| Compound | Symmetry | Method | Shear elastic modulus [GPa] | Elastic modulus (E) [GPa] |
|---|---|---|---|---|
| Sn16MoGe8Si7 | No. 81 | DFT-r2SCAN | 34 | 86 |
| MnScHf3N5 | Cm | DFT-r2SCAN | 165 | 403 |
| ScRh4Si2 | P42/mnm | DFT-PBEsol | 62 | 170 |
| AlNb2Sc2C2Cl | No. 194 | DFT-PBEsol | 92 | 226 |
| Li4Sr2SbTe2Br | P3m1 | r²SCAN+rVV10 | 14 | 36 |
| Al4AgNa3O8 | No. 81 | DFT-r2SCAN | 42 | 110 |
| LiVO3 | P21/c | r²SCAN+U | 23 | 59 |
| PbTlHf4B6 | No. 156 | DFT-r2SCAN | 97.7 | 233 |
| CaHf15O31 | P1 | DFT-r2SCAN | 92 | 239 |
| Cu2SrSiSe4 | No. 152 | r²SCAN+rVV10 | 28 | 73 |
| Mg8IrAu7Sn8 | F-43m | DFT-r2SCAN | 32 | 84 |
| In2Cu2Pd3Ni | No. 12 | DFT-r2SCAN | 62 | 165 |